When hexagonal K<sub>3</sub>Bi [P6<sub>3</sub>/mmc, #194] is calculated with r²SCAN+rVV10, the mean electron effective mass is 0.12 electron masses.
We ran r²SCAN+U on Ba<sub>2</sub>BiCoO<sub>6</sub> [I4/mmm, #139] and found that its mean electron effective mass is 0.51 electron masses.
When monoclinic F7KTi2 [P2/m, no. 10] is calculated with r²SCAN+U, the mean electron effective mass is 5.20 electron masses.
We ran r²SCAN+rVV10 on Sc<sub>2</sub>OCl<sub>3</sub> [C2/m, #12] and found that its mean electron effective mass is 8.20 electron masses.